formula, space group, functional, result
Rb2HfO3, Cmcm, r2SCAN+rVV10, density 5.81 g/cm³; cohesive energy 5.56 eV/atom
CrTa2O8, Pnma, DFT (r2SCAN), density 5.17 g/cm³; energy above competing phases -5 meV/atom; cohesive energy 6.43 eV/atom
Al2Te2Se, C2221, r2SCAN+rVV10, density 4.37 g/cm³; energy above competing phases 29 meV/atom; cohesive energy 3.69 eV/atom
Eu6TeO12, R-3, DFT (r2SCAN), density 7.48 g/cm³; energy above competing phases -61 meV/atom; cohesive energy 5.44 eV/atom
Y4Bi3As, P4/nmm, DFT (r2SCAN), density 7.35 g/cm³; cohesive energy 4.54 eV/atom; states at Fermi level 0.122 per eV per atom
Ca4LaIr2ICl, I4/mcm, DFT (r2SCAN), density 5.64 g/cm³; cohesive energy 4.25 eV/atom; states at Fermi level 0.41 per eV per atom
orthorhombic zinc tin nitride, Pna21, DFT-PBEsol, density 6.58 g/cm³; energy above competing phases -46 meV/atom
Mn6ZnB6, Cmmm, DFT-PBEsol, density 7.01 g/cm³; energy above competing phases 37 meV/atom; states at Fermi level 0.55 per eV per atom